Calculations on the (110) surface of WRh (P4/mmm) (9.7 Å film) with DFT-LDA yield a work function Φ of 4.9 eV.